revTPSS gives V3Ta2NbC6 (space group P-6) (remark: doubtful: it includes the strain energy of another functional's geometry) an E_mix (ref. VTaC2 and VNbC2, both P-6) of 5.105 meV atom⁻¹.